Calculated properties

DFT (r2SCAN) predicts that 3C-SiC (F-43m) with Se on 3.12% of the Si sites (1.5×10²¹ cm⁻³) (periodic array of neutral dopants, at the undoped r2SCAN lattice, site symmetry -43m, no spin-orbit coupling) (remark: not checked against measurements; another form is close in energy, and other methods may prefer it) has a Bloch character of the unfolded band at the Fermi energy of 56 %, a Se band character at E_F of 18 % and a host band weight on the substitution site before doping (at the Fermi surface) of 2.2 %.

DFT (LDA) gives wurtzite AlN with hafnium substituted on 6.25% of cation sites and a compensating cation-vacancy concentration of 2.08% of cation sites ((0001) film at -2% biaxial strain, one quasi-random Al44Hf3N48 cell, uniform polarization reversal through the layered hexagonal structure) (remark: not checked against measurements) an energy barrier to polarisation reversal, ΔE_b of 474.6 meV per formula unit, an energy offset of the reversed-polarization state from the starting state, without dopant migration of 3.2 meV per formula unit and a P_s along c (ΔP/2) of 139.5 μC/cm2.

DFT (r2SCAN) gives H_i defect in amorphous In-W-Zn oxide, cation ratio In:W:Zn = 3:1:2 (charge -1, as a hydroxyl whose O is bonded to Zn at 1.97 Å, Zn at 2.07 Å, In at 2.28 Å, with the next O 1.79 Å from H) (remark: a learned potential made the glass; this method's wavenumbers just missed their lab check) a harmonic O–H stretch wavenumber of 3336 cm⁻¹, a R_O-H of 0.985 Å and a Bader net charge on hydrogen of 0.60 e.

HISS gives a substitutional Tc impurity at the Ti site in rutile (TiO₂) (net spin 2 μB at charge +1 and 3 μB at charge 0) (remark: depends on the cell's size) a configuration-coordinate difference ΔQ between the q = +1 and q = 0 equilibrium geometries of 2.02 amu^½ Å and a largest atomic displacement between the +1 and 0 charge states of 0.11 Å.

HSE06 on r2SCAN+rVV10 geometries gives polar orthorhombic (Pca21) ZrO₂ with Y on 6.25% of the cation sites and Mo on 3.12% of the cation sites (stress-free, one quasi-random Zr29Y2MoO64 cell, uniform polarization reversal with the polar and spacer layers swapping roles) a calculated VBM–CBM gap (at the transition state) of 3.43 eV.

r2SCAN ΔSCF on r2SCAN+rVV10 geometries gives a W atom (in F6W; bonded to 6 F, and to O of the surface) of reacted WF6 (split into F5W (on O and Zn) and F (on Zn)) on wurtzite ZnO(101̄0) face after fluorination to 11.9 F atoms per nm² (coverage 0.75 per nm²) (remark: its lab check passed, but had no case like this; the surface is metastable, as it has a lower form; its calibration, in a metal, may not carry over; other products may be lower; less sure, as electrons probably drifted into a level that the hole pulls down; functionals disagree widely; less sure for a transition metal in a compound) a W 4f7/2 binding energy (referenced to the vacuum level of the adsorbate-free surface, calibrated to one measured line) of 43.85 eV.

LAK on r2SCAN geometries predicts that an O atom (of a hydroxyl; neighbours In at 2.20 Å (which has 5 O), In at 2.20 Å (6 O), Ga at 2.29 Å (5 O); H at 0.994 Å; 0.99 Å from the defect) at interstitial H (charge -1; as a hydroxyl; nearest metals In at 2.6 Å, In at 2.6 Å, Ga at 2.7 Å, Ga at 2.8 Å and Ga at 3.0 Å) in amorphous phase of In-Ga-Zn-O with 1:2:1 cation stoichiometry (remark: such values missed their lab check; a learned potential made the glass; metals trap two of the electrons, and in HSE06 such forms are almost never as stable as charge +1; includes a lasting rearrangement of the glass; the sign means little, as η is near 1) has a ¹⁷O quadrupolar coupling constant C_Q of -4.65 MHz and an EFG tensor asymmetry of 0.73.

r2SCAN+rVV10 predicts that an M-phase (P21/c) HfO₂ (101) film with 8 layers of metal ions and vacuum on both sides (with 3 H2O taken up on each face per 41 Å² cell) (remark: not checked against measurements) has a layer-averaged bond length for cation layer 1 (layer 1 outermost, both faces averaged) of 2.095 Å, a layer-averaged bond length for cation layer 2 (layer 1 outermost, both faces averaged) of 2.127 Å, a layer-averaged bond length for cation layer 3 (layer 1 outermost, both faces averaged) of 2.123 Å and a layer-averaged bond length for cation layer 4 (layer 1 outermost, both faces averaged) of 2.123 Å.

HSE06 on r2SCAN geometries gives an In atom (bonded to 6 O at 2.11 to 2.44 Å) in non-crystalline In-Zn oxide of metal composition In:Zn = 1:5 (defect-free, quenched sample 6) (remark: such values missed their lab check, which had only other elements; a learned potential made the glass) an indium-115 quadrupolar coupling C_Q of 350 MHz.

ωB97X-D3(BJ) predicts that gaseous Y(OEt)3⁻ (doublet, anion of: triethoxoyttrium) has a distance from the yttrium centre to a ligand oxygen atom of 2.071 Å, a min ∠O-Y-O of 109 deg and a max. bond angle O-Y-O of 111 deg.

harmonic transition-state theory on optB88-vdW//rev-vdW-DF2 predicts that the reaction Al(iPr-amd)(C2H5)2* → Al(C2H5)2* + iPr-amd* on Al/Cu-terminated η2-CuAl(001) (axes b < c < a) (iPr-amd: N,N'-diisopropylacetamidinate) (remark: the same calculation in rev-vdW-DF2 missed its lab check on barriers) has a log10 k_fwd (s⁻¹) at 200 °C of 12.3, a log10 k_fwd (s⁻¹) at 300 °C of 12.7, a log10 k_fwd (s⁻¹) at 400 °C of 13.0, a log10 k_b (s⁻¹ per site, unit coverages) at 300 °C of 6.6 and a log10 of the fraction of gas-phase collisions with the surface that lead to reaction at 300 °C of 0.0.

HSE06 ΔSCF on r2SCAN+rVV10 geometries gives a surface N atom (bonded to 2 Si, and to Si of the adsorbate; 0.1 Å below the adsorbate-free surface's top heavy atom) beside reacted SiMe2(NMe2)2 (split into C6H17N2Si (on N and Si) and H (on N)) on beta-Si₃N₄ (0001) (clean surface) (coverage 0.67 per nm²) (remark: its lab check passed, but had no case like this; the surface is metastable, as it has a lower form; other products may be lower) a N 1s binding energy (referenced to the vacuum level of the adsorbate-free surface, calibrated to one measured line) of 403.22 eV and a ΔBE(N 1s) vs. the substrate peak of 0.56 eV.

r2SCAN+rVV10 gives initially bare Si0.5Ge0.5(100), with buckled dimers (p(2×2)), after adsorbing 6.5 O per nm² (1.23 nm² cell) (remark: a rebuilt layer, which a real surface needn't reach; from a provisional projection; one random arrangement of the alloy) an ICOHP before modification, averaged over the intact back bonds to the Ge and Si neighbors of surface Si that goes on to bind 1 added O of -5.36 eV and a mean back-bond ICOHP after the modification step for surface silicon bearing 1 added O (intact bonds to germanium and silicon only) of -5.05 eV.

DFT (r2SCAN) gives an In atom (bonded to 5 O; to 4 O without the defect; 3.72 Å from the defect) at an O vacancy (charge +2; the missing O was bonded to 2 In and 1 Ga; nearest metals In at 2.0 Å, Ga at 2.1 Å, In at 2.7 Å, Zn at 3.1 Å and Ga at 3.1 Å) in amorphous In-Ga-Zn oxide (In:Ga:Zn = 4:1:1) (remark: such values missed their lab check, which had only other elements; a learned potential made the glass) an indium-115 quadrupolar coupling C_Q of -239 MHz and an EFG tensor asymmetry of 0.84.

hybrid DFT (HSE06) gives a Mg–Li defect pair (Mg_Al–Li_Al) in AlN (charge 0, spin 3/2, about Cs symmetry, nucleus: N with 3 Al at 1.89 to 1.92 Å and 1 Li at 2.12 Å, 3.46 Å from the atom with the most spin, mean of 2 alike) a p-orbital spin population in the atom's PAW sphere of 0.488 electrons.

r2SCAN+rVV10 gives a shorted capacitor of polar (Pca21) Hf0.5Zr0.5O2 (001) between ZrN(001) electrodes (8 cation planes thick, ordered alloy, rock-salt ZrN strained to fit the film, abrupt single-domain model, polarization counted from cubic fluorite, polarized from bottom to top, with one O moved from the film's outermost layer into the electrode at the bottom interface, one per 53 Å², neutral cell) (remark: not checked against measurements; the defect may be spread over several sites) a relaxed vacancy–Zr nearest-neighbor distance of 2.44 Å, a relaxed vacancy–O nearest-neighbor distance of 1.85 Å, a relaxed vacancy–Hf nearest-neighbor distance of 1.89 Å, a shortest O–Zr separation of the relocated O after relaxation of 1.99 Å and a shortest O–N separation of the relocated O after relaxation of 2.34 Å.

RPBE//rev-vdW-DF2 predicts that the reaction Co(tmeda)Cl2* → Co(CH3N(CH2)CH2CH2N(CH3)CH3)Cl2* + H* on Co/Si-terminated CoSi2(110) (tmeda: tetramethylethylenediamine) has an E_a from the adsorbed reactant of 1.39 eV and a transition-state energy relative to the gas-phase reactant of 1.33 eV.

r2SCAN on HSE06 geometries gives a S–O defect pair (S_C–O_C) in 4H-SiC (space group P6₃mc) (4H polytype, charge +1, spin 1/2, on the hexagonal site of C and the hexagonal site of C, about C1 symmetry, nucleus: S with 4 Si at 2.15 to 2.48 Å, part of the defect, 3.61 Å from the atom with the most spin) (remark: probably depends on the cell's size; sensitive to the k-mesh; the isotropic part lacks core polarization) a ³³S Fermi contact hyperfine coupling of 2.46 MHz and a ³³S axial hyperfine coupling constant b (where A∥ = a + 2b) of 1.42 MHz.

DFT (r2SCAN) gives O diffusion along the Σ11 (113)[11̄0] symmetric tilt grain boundary in fcc Al (remark: this method missed its lab check) a diffusion barrier of interstitial O along [11̄0] of 0.75 eV and a diffusion barrier of interstitial O along [332̄] of 1.06 eV.

optB86b-vdW gives monolayer ZrS2 on a polar monolayer of CuGaP2Se6 (√3×√3 on 1×1 cells, rotated by 30°, the polar layer strained to fit, as the polar layer's dipole switches from away from ZrS2 to toward it) (remark: not checked against measurements; sensitive to the choice of valence shells) a total-energy change per area, ΔE_tot/A of -0.78 meV Å⁻².

rev-vdW-DF2 predicts that the band of the rock of CH3 bonded to Si (mixed with the antisymmetric Si-C stretch of CH3 bonded to Si; the 2nd highest in wavenumber of 3 such; 2 modes per cell) at the reacting site after the step N-H* + SiMe3(NMe2) → N-SiMe3* + HNMe2 on NH₂/H-terminated GaN(101̄0) (one NH₂ on each surface Ga, one H on each surface N) (1.0 nm² cell) (remark: the product may have lower forms) has an intensity-weighted harmonic frequency ΣI_iω_i/ΣI_i of 739 cm⁻¹.

hybrid DFT (HSE06) predicts that a substitutional Mo impurity at the Zr site in m-ZrO₂ has a nearest-neighbour distance d_NN of Mo (neighbour: O), charge +2 of 1.80 Å, a magnitude of the Mo displacement from its lattice site for defect charge +2 of 0.06 Å, a nearest-neighbour distance d_NN of Mo (neighbour: O), charge +1 of 1.89 Å, a magnitude of the Mo displacement from its lattice site for defect charge +1 of 0.06 Å, a nearest-neighbour distance d_NN of Mo (neighbour: O), charge 0 of 2.02 Å and a magnitude of the Mo displacement from its lattice site for defect charge 0 of 0.05 Å.

DFT (r2SCAN) predicts that an In atom (bonded to 6 O at 2.11 to 2.35 Å) in amorphous In-Ga-Zn oxide (In:Ga:Zn = 3:2:1) (defect-free, quenched sample 6) (remark: such values missed their lab check, which had only other elements; a learned potential made the glass) has an indium-115 quadrupolar coupling C_Q of -200 MHz and an EFG tensor asymmetry of 0.68.

HISS predicts that Pd on Ti's site in tetragonal SrTiO3 (space group I4/mcm) (net spin 1 μB at charge -1 and 2 μB at charge -2) (remark: the carrier changes its orbital on the way; depends on the cell's size; may include a distortion of the host itself; from an extrapolated curve; such barriers missed their lab check, and real ones can be far lower) has a classical hole capture barrier at charge -2 from the configuration coordinate diagram of 0.30 eV.

rev-vdW-DF2 predicts that the reaction BHF2* → BF2* + H* on Pt(111) (remark: this method missed its lab check; no saddle was found on the path; the top lies below the separated reactants or products) has a maximum energy along the proposed reaction path, relative to the adsorbed reactant of -0.05 eV and a maximum energy along the proposed reaction path, relative to the gas-phase reactant of -0.14 eV.

LAK on r2SCAN geometries predicts that an O atom (bonded to 2 Ga and 1 Zn; 3.07 Å from the defect) at an O vacancy holding one H (charge +1; as H on metal; the missing O was bonded to 2 Ga and 1 Zn; nearest metals Ga at 1.8 Å, Ga at 2.7 Å, Zn at 3.0 Å, Zn at 3.5 Å and Ga at 3.6 Å) in amorphous Ga-Zn oxide (Ga:Zn = 1:1) (remark: such values missed their lab check; a learned potential made the glass) has a ¹⁷O quadrupolar coupling constant C_Q of 5.09 MHz.

LAK ΔSCF on r2SCAN geometries gives the O atom (of those within 4 Å) whose 1s level changes most at an O vacancy (charge +2) in amorphous In-Ga-Zn oxide (In:Ga:Zn = 1:4:1) (remark: not checked against measurements; a learned potential made the glass; most sites include a lasting rearrangement of the glass) a 1σ spread of the O 1s core-level binding-energy shift over 34 sites of 0.51 eV.

r2SCAN+rVV10 gives a polar Pca2_1 Hf₀.₅Zr₀.₅O₂(001) slab between the Ta faces of two TaN(111) electrodes shorted together (8 cation planes thick, ordered alloy, rock-salt TaN strained to fit the film, abrupt single-domain model, polarization counted from cubic fluorite, with 1/2 O added and 1/2 H added for each outermost cation at its top interface, polarized away from the top interface, at the interface that the polarization points away from) (remark: not checked against measurements; an electrode reconstructed) a signed distance from the film's outermost cation plane to its outermost oxygen atom (outward positive) of 1.79 Å.

ωB97M-V/SMD//B3LYP-D4 with 12 explicit outer waters and a learned potential's vibrations gives the aqueous conversion of [Hf(C6H4O2)2(OH)2]²⁻ (octahedral, singlet, ligand bound by 4 phenolic O) to [Hf(C6H4O2)(C6H5O2)(OH)3]²⁻ (octahedral, singlet, ligand bound by 3 phenolic O, protonated at phenolic O) (balanced by liquid water; ligand, in any protonation state: catecholate) (remark: not checked against measurements; unsure by about 10 kJ/mol) a standard ΔG at 25 °C of 15.0 kJ mol⁻¹.

DFT (r2SCAN) predicts that an In atom (bonded to 6 O; 3.09 Å from the defect) at interstitial H (charge +1; as a hydroxyl; nearest metals In at 2.6 Å, In at 2.6 Å, In at 2.6 Å, In at 2.8 Å and Zn at 2.8 Å) in non-crystalline In-Zn oxide of metal composition In:Zn = 5:1 (remark: not checked against measurements; a learned potential made the glass; includes a lasting rearrangement of the glass; without the cell's charged background, about 0.2 eV higher per unit of positive charge; with the core hole its sign may differ) has an In 1s XPS binding energy shift (initial-state approximation) referenced to the mean of all In sites in the defect-free film of -0.25 eV and an initial-state ΔBE(In 1s) vs. the same atom without the defect of -0.06 eV.

RPBE-D3//r2SCAN+rVV10 gives BF3 adsorbed on a free monolayer of WS2 (coverage 0.72 per nm², intact) (remark: not checked against measurements) a binding energy to the surface (negative if bound) of -0.20 eV.

ωB97X-D3(BJ) predicts that the transition state of the gas-phase ligand exchange Ni(EtCp)2 + Al(CH3)3 → Ni(EtCp)(CH3) + Al(EtCp)(CH3)2 (triplet path, step 1 of 2) has a distance between the Ni and C atoms whose bond is broken in the reaction of 2.12 Å, a Mayer bond order (MBO) of the Ni–C bond cleaved during the reaction of 1.35, a distance between the Al and C atoms whose bond is broken in the reaction of 1.99 Å, a Mayer bond order (MBO) of the Al–C bond cleaved during the reaction of 1.01, a d(Ni–C) for the bond formed by the reaction of 2.95 Å and a Mayer bond order (MBO) of the Ni–C bond created during the reaction of 0.08.